Simulation summary

CoNi2Si6 in P-3m1 ((0001) plane strained biaxially by -0.5%) was studied in GFN1-xTB (tight binding), where its volume equals 14.3 Å³/atom.
Within MACE-MPA-0 (machine-learned potential), niobium phosphide in I4_1md (5 GPa) is found to have a volume of 15.2 Å³/atom.
ordered HgS0.75Se0.25 in P3m1 was studied in Stillinger-Weber (force field), where its lowest optical phonon at the zone centre (negative if imaginary) equals 35.08 cm⁻¹.
Within r²SCAN, Ca2SrTi3O9 in Amm2 is found to have a formation energy of -3.45 eV/atom.
ScB7N8 in Imm2 was studied in PBE+D3(BJ) (remark: doubtful), where its density of states within about 0.4 eV of the Fermi level equals 0.088 states/eV per atom.
ordered Mg0.5Cd0.5SnO3 in R3 (+2% uniaxial strain parallel to [1-100]) was studied in PBEsol, where its lattice constant a equals 5.468 Å, its lattice constant c equals 14.36 Å, its density equals 6.391 g/cm³, its mean distance to the nearest neighbour equals 2.072 Å, its shortest distance from Sn to its first shell of neighbours equals 2.044 Å and its longest distance from Sn to its first shell of neighbours equals 2.148 Å.
PbGeSi14 in P-42m ((100) plane strained biaxially by +2%) was studied in PBEsol, where its lattice constant c equals 11.28 Å, its density equals 3.234 g/cm³, its mean distance to the nearest neighbour equals 2.397 Å, its shortest distance from Ge to its first shell of neighbours equals 2.403 Å, its longest distance from Ge to its first shell of neighbours equals 2.403 Å and its strain normal to the (100) plane equals -1.703 %.
Within PET-MAD-S 1.6 (machine-learned potential), PtSe in P6_3/mmc is found to have a volume of 18.8 Å³/atom.